* HfGeSi₂O₈ (space group I-4m2), biaxial ε∥ = -1%, (110) plane: DFT (PBEsol) hole eff. mass (directional harmonic avg.) 2.039 m₀, ΔE vs. the undeformed cell 2.276 meV atom⁻¹, mean biaxial stress (tension positive) -3.397 GPa
* YSc4InN6 (space group Cm), -3% uniaxial strain along [010]: DFT (PBEsol) hole eff. mass (directional harmonic avg.) 0.399 m₀, ΔE vs. the undeformed cell 11.79 meV atom⁻¹, σ_uniaxial (tensile > 0) -10.80 GPa
* BaAl₂HfO₆ (space group P4/mmm): LDA (VWN) hole eff. mass (directional harmonic avg.) 2.172 m₀
* Hf2TeSeS2, sheet, +1.5% biaxial strain in its plane: r2SCAN meta-GGA hole eff. mass (directional harmonic avg.) 0.249 m₀, ΔE vs. the undeformed cell 4.738 meV atom⁻¹, average in-plane stress σ2D (+ tensile, − compressive) 1.267 N/m
* In2ScAlO6 (space group R-3): DFT (PBEsol) hole eff. mass (directional harmonic avg.) 2.038 m₀
* MgAlSe₂I (space group P2/m): DFT (PBEsol) (remark: doubtful) hole eff. mass (directional harmonic avg.) 0.708 m₀
* ScIn2AlN4 (space group P-42m): DFT (PBE) (remark: doubtful) hole eff. mass (directional harmonic avg.) 1.547 m₀
* ordered Sc₀.₅In₀.₅N (space group R-3m): DFT (PBE) hole eff. mass (directional harmonic avg.) 0.421 m₀, isotropic shear modulus μ (Hill approximation) 100.2 GPa, Hill-averaged Young's modulus 253.5 GPa, elastic constant C11 357.0 GPa, elastic constant C12 103.7 GPa
* WMo3O12 (space group Pm), -1.5% biaxial strain in the (001) plane, other dimensions held: DFT (PBE) hole eff. mass (directional harmonic avg.) 1.709 m₀
* SnSiO4 (space group P2): DFT (PBE) (remark: doubtful) hole eff. mass (directional harmonic avg.) 5.091 m₀
* Al₂TaNbO₈ (space group Imm2): DFT (PBEsol) hole eff. mass (directional harmonic avg.) 1.783 m₀
* GeSi₂O₆ (space group C222): r2SCAN meta-GGA (remark: doubtful) hole eff. mass (directional harmonic avg.) 3.008 m₀
* HfPtS₂Se₂ (space group Pm), +4.5% shear deformation between [010] and [100]: DFT (PBE) hole eff. mass (directional harmonic avg.) 0.582 m₀
* beta-Y2Si2O7 (space group C2/m), +1.6% biaxial strain in the (100) plane: DFT (PBE) (remark: doubtful) hole eff. mass (directional harmonic avg.) 3.175 m₀
* β-cuprous mercuric iodide (space group I-42m), under uniaxial strain of -2.4% in the [110] direction: DFT (PBE) hole eff. mass (directional harmonic avg.) 0.410 m₀, ΔE vs. the undeformed cell 1.915 meV atom⁻¹, σ_uniaxial (tensile > 0) -0.712 GPa
* C11Si (space group Cm): DFT (PBE) hole eff. mass (directional harmonic avg.) 0.498 m₀
* InGa3P2As2 (space group Pmm2), +0.5% biaxial strain in the (001) plane: BLYP hole eff. mass (directional harmonic avg.) 0.116 m₀
* NbOI2, sheet: DFT-LDA (remark: doubtful) hole eff. mass (directional harmonic avg.) 1.710 m₀
* Mg₅Zn₂O₇ (space group Immm): DFT (PBEsol) hole eff. mass (directional harmonic avg.) 1.561 m₀
* ScGa₂Al₂N₅ (space group C2/m): DFT (PBE) (remark: doubtful) hole eff. mass (directional harmonic avg.) 0.608 m₀
* beta-MgCl2 (space group P-3m1), +1.5% biaxial strain in the (0001) plane, other dimensions held: PBEsol+D3(BJ) hole eff. mass (directional harmonic avg.) 0.979 m₀, ΔE vs. the undeformed cell 2.933 meV atom⁻¹, mean biaxial stress (tension positive) 1.391 GPa
* KLiSnN2 (space group P-4m2): r2SCAN meta-GGA hole eff. mass (directional harmonic avg.) 1.777 m₀
* ordered Hf₀.₅Zr₀.₅O₂ (space group P-4m2): DFT (PBE) (remark: doubtful) hole eff. mass (directional harmonic avg.) 1.583 m₀
* Ca₅CdO₆ (space group Cm): DFT (PBE) (remark: doubtful) hole eff. mass (directional harmonic avg.) 2.033 m₀
* InGaSTe (space group Pmn2₁), under uniaxial strain of +1.5% in the [100] direction: revPBE+D3(BJ) hole eff. mass (directional harmonic avg.) 0.368 m₀
* Ta3VS10 (space group Amm2): r2SCAN meta-GGA (remark: doubtful) hole eff. mass (directional harmonic avg.) 0.778 m₀
* LuCuO₂ (space group R-3m), under 1.5 GPa: AM05 (remark: doubtful) hole eff. mass (directional harmonic avg.) 1.323 m₀
* PbSnSSe (space group Amm2): r²SCAN+rVV10 hole eff. mass (directional harmonic avg.) 0.169 m₀
* AuCu₇O₄ (space group C2/m): DFT (PBE) hole eff. mass (directional harmonic avg.) 0.525 m₀
* ilmenite-type lithium metatantalate: revPBE hole eff. mass (directional harmonic avg.) 1.937 m₀
* Ta₃VO₁₀ (space group Pm): optB88-vdW hole eff. mass (directional harmonic avg.) 3.164 m₀
* Zn₄SSe₂Te (space group P3m1), biaxial ε∥ = +1.6%, (0001) plane: PBEsol+D3(BJ) hole eff. mass (directional harmonic avg.) 0.274 m₀, ΔE vs. the undeformed cell 4.041 meV atom⁻¹, mean biaxial stress (tension positive) 2.027 GPa